formula	symmetry	case	functional	remark	result
HCHO(ads) → CH₂(ads) + O(ads) on Ru(0001) at a Cl precoverage of 5.9 nm⁻²	-	surface cell area 1.02 nm²	harmonic transition-state theory on r2SCAN+rVV10//rev-vdW-DF2	the same calculation in rev-vdW-DF2 missed its lab check on clean surfaces' barriers	log10 of the rate constant of the forward reaction in s⁻¹ at 200 °C 3.9; log10 of the rate constant of the forward reaction in s⁻¹ at 300 °C 5.5; log10 of the rate constant of the forward reaction in s⁻¹ at 400 °C 6.7; log₁₀(k_−1/s⁻¹), reverse step, per site with θ = 1 for each reacting adsorbate, T = 300 °C -4.3
SnS-type Janus monolayer SiGeSe₂ having Si–Se atoms on the top face and Ge–Se atoms on the bottom face	-	homogeneous ferroelectric switching, lattice constants fixed, s the path length over all atoms	r2SCAN+rVV10	not checked against measurements; the gap closes away from the polar form, so it's sensitive to the k-mesh	E_rel at s = 2 Å (reference: s = 0) 481.9 meV per 4-atom cell; E_rel at s = 2.27 Å (reference: s = 0) 135.3 meV per 4-atom cell; E_rel at s = 2.51 Å (reference: s = 0) -0.1 meV per 4-atom cell
pristine Ni(111)	-	ordered monolayer of the alkyne C12H5F17 (R-C≡CH → RCC* + ½ H2, R = 1H,1H,2H,2H-perfluorodecyl)	r2SCAN+rVV10 on rev-vdW-DF2 geometries	this kind of calculation missed its lab check	surface density that minimises the energy per adsorbed molecule (2.4, 2.75 and 3.21 compared) 3.21 molecules/nm²
β-Si3N4(0001) with 6.0 NH2 and 6.0 NH per nm²	-	etch step (*N)2(*NH)Si(NH2) + HCl(g) → (*N)2(*NH)SiCl + NH3(g) (HCl replacing NH2), 1.50 nm² cell	HSE06-D3(BJ)//r2SCAN+rVV10	not checked against measurements; a proton is already shared or passed in the adsorbed state	adsorption energy E_ads prior to reaction, with negative values for exothermic adsorption -1.08 eV
bare diamond(100), with symmetric dimers (2×1)	-	1.01 nm² cell	r2SCAN+rVV10	r2SCAN+rVV10's magnetism here may be an artefact	VBM of the upper half of the slab vs. vacuum -5.97 eV; conduction band minimum of the slab's upper half relative to vacuum -4.09 eV
beta-Ga₂O₃	-	N–vacancy complex (N_O–v_O), first O site 4-coordinate by Ga, mean 2.01 Å, second O site 3-coordinate by Ga, mean 1.87 Å, spin-only moments 0 μB (charge +3) and 1 μB (charge +2)	DD-r2SCAN	a lower electronic state was found; the pair isn't bound at some charges; from an extrapolated curve; such barriers missed their lab check, and real ones can be far lower	electron capture barrier Eb (classical, CCD, initial charge state q = +3) 0.00 eV; Marcus barrier for electron capture in charge state +3 0.05 eV
the gas-phase dissociative ionization e⁻ + GeMe3(OMe) → GeMe3⁺ + OCH3 + 2 e⁻	-	-	CCSD(T)//ωB97X-D3(BJ)	not checked against measurements	reaction threshold energy from thermochemistry at 0 K 10.46 eV
low-cristobalite SiO₂(101) (single-silanol coverage: 4.9 nm⁻²)	-	band of the O-H stretch of OH bonded to Zr (the 2nd highest in wavenumber of 3 such; one mode per cell) at the reacting site before the step Zr-O-H* + Hf(NMe2)4 → Zr-O-Hf(NMe2)3* + HNMe2 (earlier: ZrCl4 binds at O-H and loses Cl as HCl, then H2O replaces the grafted group's Cl with OH, releasing HCl (three times)), cell area 1.6 nm²	PBEsol	not checked against measurements	surface-normal component of the infrared intensity per cell 0.7 km/mol
chlorine transfer to the surface (SiCl₄* → SiCl₃* + Cl*) on Si-terminated Mo₃Si(110) with an initial Si adatom density of 8.9 nm⁻²	-	surface cell area 1.35 nm²	RPBE//rev-vdW-DF2	the clean surface's value is doubtful; it binds differently on the clean surface	difference in gas-referenced transition-state energy between the covered and clean surfaces (covered − clean) 0.76 eV
wurtzite InN	P63mc	interstitial Fe, charge +2, 4 unpaired electrons	r²SCAN	-	Fe self-force constant along the softest principal axis 8.2 eV/Å²; intermediate principal value of the onsite force-constant tensor Φii of the iron atom 15.8 eV/Å²; on-site force constant of Fe along the stiffest direction 15.8 eV/Å²
monoclinic HfO₂	P2₁/c	S–W complex (S_O–W_Hf), charge 0, spin 1, on the O site with 3 Hf at a mean 2.08 Å, about C1 symmetry, nucleus: O with 1 W at 2.10 Å and 3 Hf at 2.13 to 2.25 Å, 2.1 Å from the atom with the most spin	HSE06	-	isotropic hyperfine parameter a for ¹⁷O -1.72 MHz; A_dip(¹⁷O) (A∥ = A_iso + 2A_dip) -2.69 MHz; electric quadrupole interaction constant eQV_zz/h of O-17 -1.46 MHz; quadrupolar asymmetry parameter ηQ 0.33; atomic spin population (Voronoi partitioning) 0.070 electrons; p-projected spin magnetization within the atom's PAW sphere 0.025 electrons
Si(111) with a single hydrogen atom chemisorbed on each first-layer silicon atom	-	etch step (*Si)SiI3 + I2(g) → *SiI + SiI4(g) (I2 breaking the last Si-Si back bond; once the site has reacted with 2 HI), 1.15 nm² surface cell	r2SCAN+rVV10	not checked against measurements	adsorption energy ΔE_ads of the unreacted species (more negative = more strongly bound) -0.53 eV
hexagonal IrAl₃ intermetallic	P6₃/mmc	Na₃As structure, sheared on the (01-10) plane in the [2-1-10] direction, all other stresses zero	RPBE	-	Cauchy shear stress at 19.2% shear strain 7.35 GPa
H₂O* + I* → HI* + OH* on the Si-terminated HfSi(210) surface (b < c < a)	-	-	r2SCAN+rVV10//rev-vdW-DF2	the same calculation in rev-vdW-DF2 missed its lab check; a lower minimum lies just before the saddle	barrier height from the separately adsorbed reactants 1.13 eV
reaction 1/2 ZrSi2(s) + SiH2I2(g) → 2 Si(s) + 1/2 ZrI4(g) + H2(g)	-	-	r2SCAN+rVV10//rev-vdW-DF2	this method missed its lab check, putting depositions too far uphill	ΔE_elec of reaction -0.48 eV; Gibbs free energy of reaction at 200 °C and 1 bar partial pressure of each gas -0.68 eV; Gibbs free energy of reaction at 300 °C and 1 bar partial pressure of each gas -0.72 eV; Gibbs free energy of reaction at 400 °C and 1 bar partial pressure of each gas -0.76 eV
shorted HfO₂ FeCAP (Pca21 phase, (001) orientation) with RhAl(110) on both sides	-	8 cation planes thick, CsCl-type RhAl strained to fit the film, abrupt single-domain model, polarization counted from cubic fluorite, polarized from bottom to top, with one O moved from the film's outermost layer into the electrode at the bottom interface, one per 79 Å², neutral cell	LDA on r2SCAN+rVV10 geometries	the same calculation in r2SCAN+rVV10 missed its lab check; an electrode reconstructed	energy to remove that O from the film and insert it into the electrode 1.74 eV
In-Ga-Zn oxide (amorphous, 2:1:3 metal atomic ratio)	-	O atom (neighbours Ga at 1.79 Å (which has 4 O), In at 2.15 Å (6 O), In at 2.16 Å (6 O); 3.67 Å from the defect) at an O vacancy (charge 0; the missing O was bonded to 1 In and 2 Zn; nearest metals In at 1.2 Å, Zn at 2.3 Å, Zn at 2.4 Å, In at 3.0 Å and Zn at 3.1 Å)	r2SCAN with a full core hole	such values missed their lab check; a learned potential made the glass; includes a lasting rearrangement of the glass	ΔE_onset (O K-edge XAS, relative to the same atom without the defect) -0.34 eV; O K-edge XAS centroid shift vs. the same atom in the defect-free structure -0.01 eV
self-diffusion along the Σ9 (114)[1-10] symmetric tilt GB in fcc Au	-	-	RPBE	the same calculation in r2SCAN missed its lab check	Em of the Au vacancy along [1-10] 0.15 eV; Em of the Au vacancy along [22-1] 0.30 eV; diffusion barrier of the Au self-interstitial along [1-10] 0.04 eV
non-crystalline Ga-Zn oxide of metal composition Ga:Zn = 1:1	-	Ga atom (bonded to 4 O; 2.46 Å from the defect) at interstitial H (charge -1; as a hydroxyl; nearest metals Zn at 2.2 Å, Ga at 2.5 Å, Zn at 2.5 Å, Zn at 2.7 Å and Ga at 3.0 Å)	r²SCAN	not checked against measurements; a learned potential made the glass; metals trap two of the electrons; without the cell's charged background, about 0.2 eV higher per unit of positive charge; with the core hole its sign may differ	initial-state ΔBE(Ga 1s) vs. the Ga mean in the defect-free film -0.29 eV; Ga 1s BE shift (initial state only, same atom, defective minus pristine) -0.33 eV
amorphous In-Ga-Zn oxide (In:Ga:Zn = 2:3:1)	-	O atom (bonded to 1 In, 1 Ga and 1 Zn; 3.68 Å from the defect) at an O vacancy (charge +2; the missing O was bonded to 4 In; nearest metals In at 2.0 Å, In at 2.3 Å, In at 2.3 Å, In at 2.4 Å and Ga at 3.8 Å)	r²SCAN	not checked against measurements; a learned potential made the glass; includes a lasting rearrangement of the glass; without the cell's charged background, about 0.2 eV higher per unit of positive charge; with the core hole its sign may differ	initial-state ΔBE(O 1s) vs. the O mean in the defect-free film -0.71 eV; O 1s BE shift (initial state only, same atom, defective minus pristine) 0.09 eV
hafnium zirconium oxide HfZrO₄	Pc	Al–Si complex (Al_Zr–Si_Hf), ordered alloy, ground-state structure in each charge state	r²SCAN	not checked against measurements	relaxation volume at charge -1, Fermi level at the top of the valence band -5.9 Å^3; relaxation volume for q = -1, EF at the CBM -8.0 Å^3; change in formation energy per unit tensile biaxial strain in the (001) plane for charge state -1 with the Fermi level at the valence band maximum 100 meV/%; linear coefficient of E_f(ε) for uniaxial stress in the [100] direction, ε > 0 in tension, charge state -1, εF at the VBM -68 meV/%
solid Cr(C5H7O3)3 (C5H7O3 has SMILES COC(=O)C=C(C)[O-])	-	hypothetical molecular crystal built by substitution into the Al analogue's structure, P-1, 2 f.u. per primitive cell	rev-vdW-DF2	-	mean Cr-O bond length 1.962 Å; smallest intermolecular O–H separation 2.36 Å; intermolecular d_min(H···H) 2.22 Å; smallest intermolecular C–H separation 2.86 Å; smallest intermolecular Cr–C separation 4.38 Å
SiH₂I₂ adsorption on the pristine TiN(111) slab with Ti termination	-	coverage 1.08 per nm², reacted: split into SiH (on Ti), H (on Ti) and 2 × I (on Ti), 1 Si-H and 2 I-Si bonds opened	r2SCAN+rVV10	this method missed its lab check; the program warned about an electronic state; may include a change of the slab's magnetic state; the slab's magnetism is unchecked; the slab's magnetism is probably much exaggerated	reactive chemisorption energy, gas-phase reference (negative = exothermic) -8.07 eV
amorphous In-Ga oxide (In:Ga = 2:1)	-	O atom (bonded to 3 In and 1 Ga; 3.15 Å from the defect) at an O vacancy (charge +2; the missing O was bonded to 2 In and 2 Ga; nearest metals In at 2.1 Å, Ga at 2.2 Å, In at 2.2 Å, Ga at 2.5 Å and Ga at 3.7 Å)	r²SCAN	such values missed their lab check; a learned potential made the glass	¹⁷O C_Q 1.97 MHz; ηQ 0.45
surface reaction of acac ligands with adsorbed CH₃CH₂OH to adsorbed Hacac and CH₃CH₂O on Cu(111)	-	Hacac: acetylacetone (enol), acac: acetylacetonate	rev-vdW-DF2	not checked against measurements	surface reaction energy ΔE, each adsorbate in its own cell -0.19 eV
MgO:Zn (rock salt, 8 Zn_Mg in 16 f.u.)	-	one quasirandom arrangement, vanishing stress tensor, sp. gr. P1, pseudocubic directions labeled so that a ≤ b ≤ c	r2SCAN+rVV10	not checked against measurements	unit cell parameter a 4.224 Å; length of lattice vector b 4.225 Å; lattice constant c 4.225 Å; formula-unit volume 18.85 Å^3
the reaction HI* → H* + I* on Mo(110) precovered with 3.6 PF3 per nm²	-	1.12 nm² cell	RPBE//rev-vdW-DF2	not checked against measurements	surface reaction energy ΔE, each adsorbate in its own cell -2.42 eV
monoclinic ZrO₂	P2₁/c	Cl–F complex (Cl_O–F_O), charge +1, spin 1/2, on the O site with 3 Zr at a mean 2.09 Å and the O site with 3 Zr at a mean 2.09 Å, about C1 symmetry, nucleus: Zr with 7 O at 2.05 to 2.28 Å, 3.18 Å from the atom with the most spin	DD-PBE0 on HSE06 geometries	-	atomic spin population (Voronoi partitioning) 0.112 electrons
cubic BN	-	N-vacancy-assisted migration of N-site F, path: the lowest for long-range travel, charge +3	r²SCAN	the pair may not be bound; not checked against measurements	migration energy 6.01 eV
Ga/Nb-substituted BaZrO₃ in the perovskite structure (1 Zr-site Ga and 1 Zr-site Nb per 8 f.u.)	-	most stable configuration found, fully relaxed, C2/m symmetry, pseudocubic a ≤ b ≤ c	PBEsol on r2SCAN+rVV10 geometries	this method missed its lab check; its symmetry isn't settled	high-frequency dielectric constant along a 5.02; relative permittivity at optical frequencies for E ∥ b 5.02; high-frequency dielectric constant along c 5.02
Y₂O₃(111) (bixbyite, fluorinated, bridging F at 3.1 nm⁻²)	-	C atom (in C5HF6O2; bonded to H and 2 C) of reacted hexafluoroacetylacetone (enol) (split into C5HF6O2 (on Y) and H (on O)), adsorbate coverage of 0.52 per nm²	r2SCAN ΔSCF on r2SCAN+rVV10 geometries	its lab check passed, but had no case like this; other products may be lower; less sure, as electrons probably drifted into a level that the hole pulls down	EB(C 1s) (adsorbate-free surface E_vac = 0, calibrated to one experimental line) 289.94 eV
NH-decorated O vacancy near the interface of monoclinic HfO₂(001) on an amorphous SiO₂ layer	-	2.0 Å into the a-SiO₂ from interface 1	HISS	one site in one model; not checked against measurements	passivation reaction energy (negative if exothermic) exchanging atoms with N2 molecules and H2 molecules (Fermi level at mid-gap of monoclinic HfO2) 0.01 eV; passivation reaction energy (negative if exothermic) from NH3, releasing H2 (Fermi level at mid-gap of monoclinic HfO2) 1.23 eV